formula & case & method & remark & result \\
\hline
polar orthorhombic Hf$_{0.75}$Zr$_{0.25}$O$_{2}$ (space group 29) with a cation-site Ge fraction of 6.25% & zero external stress, random alloy modelled by one Hf$_{23}$Zr$_{7}$Ge$_{2}$O$_{64}$ SQS & r²SCAN+rVV10 & - & ε$_{r}$^S (static, mean) 23.4; ε$_{a}$ at fixed strain (static, long axis) 19.0; static dielectric constant along b at fixed strain 25.9; polar-axis (c) static dielectric constant, strain-clamped 25.3 \\
P42/nmc tetragonal HfO$_{2}$ containing 9.38% scandium and 9.38% vanadium on the metal sites & zero external stress, random alloy modelled by one Hf$_{26}$Sc$_{3}$V$_{3}$O$_{64}$ SQS & r²SCAN+rVV10 & this method missed its lab check; the tetragonal cell is distorted, and is tetragonal only on average; the cell is held, and may deform if free; linear only in small fields & ε$_{r}$^S (static, mean) 41.6; lowest principal static dielectric constant at constant strain 20.2; intermediate principal component of the static permittivity tensor (clamped) 46.4; largest principal static ε$_{r}$ at constant strain 58.3 \\
magnesium- and antimony-doped TiO$_{2}$ anatase (4 Mg and 8 Sb in place of titanium in 12 formula units) & minimum-energy arrangement among those tried, cell and ions relaxed to zero stress, Cm, a ≤ b along the undistorted anatase axes, single-domain state, fixed cell, 0 K & r²SCAN+rVV10 with PBEsol's Born charges and ε∞ & this method missed its lab check & average static dielectric constant 8.96; total (electronic + ionic) dielectric constant along a 9.47; static permittivity in the b direction 9.23; zero-frequency relative permittivity for E ∥ c 8.16 \\
monoclinic ZrO$_{2}$ of space group P21/c doped with La at a 6.25% cation-site fraction and Cl at a 3.12% anion-site fraction & zero external stress, random alloy modelled by one Zr$_{30}$La$_{2}$O$_{62}$Cl$_{2}$ SQS & LDA & - & ε$_{r}$^S (static, mean) 20.5; lowest principal static dielectric constant at constant strain 17.3; intermediate principal component of the static permittivity tensor (clamped) 21.3; largest principal static ε$_{r}$ at constant strain 22.8 \\
P42/nmc tetragonal Hf$_{0.75}$Zr$_{0.25}$O$_{2}$ containing 3.12% titanium on the metal sites & zero external stress, random alloy modelled by one Hf$_{23}$Zr$_{8}$TiO$_{64}$ SQS & HSE06 & the same calculation in r2SCAN+rVV10 missed its lab check; functionals disagree widely & ε$_{r}$^S (static, mean) 72.2; lowest principal static dielectric constant at constant strain 18.0; intermediate principal component of the static permittivity tensor (clamped) 97.2; largest principal static ε$_{r}$ at constant strain 101.3 \\
polar orthorhombic (Pca21) HfO2 with Sr on 6.25% of the cation sites and Nb on 12.5% of the cation sites & stress-free, one quasi-random Hf26Nb4Sr2O64 cell & r2SCAN & - & ε$_{r}$^S (static, mean) 26.5; ε$_{a}$ at fixed strain (static, long axis) 21.7; static dielectric constant along b at fixed strain 30.7; polar-axis (c) static dielectric constant, strain-clamped 27.2 \\
C-doped Pca2₁ Hf$_{0.5}$Zr$_{0.5}$O$_{2}$ with C substituting on 1.56% of the anion sublattice and compensating O vacancies on 1.56% of O sites & zero external stress, random alloy modelled by one Hf$_{16}$Zr$_{16}$CO$_{62}$ SQS & PBEsol & - & ε$_{r}$^S (static, mean) 26.1; ε$_{a}$ at fixed strain (static, long axis) 21.4; static dielectric constant along b at fixed strain 28.8; polar-axis (c) static dielectric constant, strain-clamped 28.1 \\
monoclinic ZrO$_{2}$ of space group P21/c doped with Al at a 3.12% cation-site fraction and H at a 1.56% anion-site fraction & zero external stress, random alloy modelled by one Zr$_{31}$AlO$_{63}$H SQS & HSE06 & - & ε$_{r}$^S (static, mean) 18.7; lowest principal static dielectric constant at constant strain 15.9; intermediate principal component of the static permittivity tensor (clamped) 19.5; largest principal static ε$_{r}$ at constant strain 20.8 \\
P42/nmc tetragonal Hf$_{0.5}$Zr$_{0.5}$O$_{2}$ containing 9.38% lanthanum and 9.38% vanadium on the metal sites & zero external stress, random alloy modelled by one Hf$_{13}$Zr$_{13}$La$_{3}$V$_{3}$O$_{64}$ SQS & HSE06 & the same calculation in r2SCAN+rVV10 missed its lab check; the tetragonal cell is distorted, and is tetragonal only on average & ε$_{r}$^S (static, mean) 33.8; lowest principal static dielectric constant at constant strain 25.2; intermediate principal component of the static permittivity tensor (clamped) 34.7; largest principal static ε$_{r}$ at constant strain 41.4 \\
monoclinic (P21/c) Hf0.5Zr0.5O2 with Y on 3.12% of the cation sites and F on 1.56% of the anion sites & stress-free, one quasi-random Zr16Hf15YO63F cell & LDA & - & ε$_{r}$^S (static, mean) 18.3; lowest principal static dielectric constant at constant strain 15.0; intermediate principal component of the static permittivity tensor (clamped) 19.0; largest principal static ε$_{r}$ at constant strain 20.8 \\
tetragonal (P42/nmc) Hf0.5Zr0.5O2 with Mg on 3.12% of the cation sites, compensating vacancies on 1.56% of the O sites and uncompensated vacancies on 1.56% of the O sites & stress-free, one quasi-random Zr16Hf15MgO62 cell & PBEsol & the same calculation in r2SCAN+rVV10 missed its lab check; the cell is held, and may deform if free; linear only in small fields; functionals disagree widely & ε$_{r}$^S (static, mean) 103.7; lowest principal static dielectric constant at constant strain 20.5; intermediate principal component of the static permittivity tensor (clamped) 66.4; largest principal static ε$_{r}$ at constant strain 224.1 \\
polar orthorhombic (Pca21) HfO2 with La on 6.25% of the cation sites and H on 3.12% of the anion sites & stress-free, one quasi-random Hf30La2O62H2 cell & r2SCAN & - & ε$_{r}$^S (static, mean) 22.0; ε$_{a}$ at fixed strain (static, long axis) 19.5; static dielectric constant along b at fixed strain 23.5; polar-axis (c) static dielectric constant, strain-clamped 23.0 \\
polar orthorhombic (Pca21) ZrO$_{2}$ with Sc on 12.5% of the cation sites and compensating vacancies on 3.12% of the O sites & (111)-oriented film at 0% biaxial strain, single Zr$_{28}$Sc$_{4}$O$_{62}$ special quasirandom structure & LDA & not checked against measurements; the polar phase is strongly distorted & ε$_{r}$^S (static, mean) 37.1; out-of-plane static dielectric constant at fixed strain 34.9; orientationally averaged ε$_{∞}$ 5.39; ε$_{a}$ at fixed strain (static, long axis) 22.5; static dielectric constant along b at fixed strain 30.2; polar-axis (c) static dielectric constant, strain-clamped 58.7 \\
polar orthorhombic Hf$_{0.5}$Zr$_{0.5}$O$_{2}$ (space group 29) with a cation-site Sn fraction of 6.25% & (111)-oriented film at +2% biaxial strain, single Hf$_{15}$Zr$_{15}$Sn$_{2}$O$_{64}$ special quasirandom structure & r²SCAN+rVV10 & not checked against measurements & ε$_{r}$^S (static, mean) 25.1; out-of-plane static dielectric constant at fixed strain 23.3; orientationally averaged ε$_{∞}$ 4.85; ε$_{a}$ at fixed strain (static, long axis) 20.1; static dielectric constant along b at fixed strain 27.0; polar-axis (c) static dielectric constant, strain-clamped 28.1 \\
polar orthorhombic (Pca21) Hf0.5Zr0.5O2 with Sc on 9.38% of the cation sites and V on 9.38% of the cation sites & stress-free, one quasi-random Hf13Zr13Sc3V3O64 cell & HSE06 & - & ε$_{r}$^S (static, mean) 28.4; ε$_{a}$ at fixed strain (static, long axis) 24.1; static dielectric constant along b at fixed strain 29.8; polar-axis (c) static dielectric constant, strain-clamped 31.2 \\
8-formula-unit SrTiO$_{3}$ perovskite supercell with 4 Ba substituted for Sr & one quasi-random cell, (111) film at 0% biaxial strain, space group Cc, pseudocubic axes a ≤ b ≤ c, single domain at 0 K and fixed strain & PBEsol & the same calculation in r2SCAN+rVV10 missed its lab check; for one orientation of the dopants; the cell is polar, so this may be a frozen ferroelectric's response; omits the quantum motion that keeps real SrTiO3 non-polar & average static dielectric constant 114; static dielectric constant ε$_{s}$ normal to the film plane 134; total (electronic + ionic) dielectric constant along a 129; static permittivity in the b direction 106; zero-frequency relative permittivity for E ∥ c 106 \\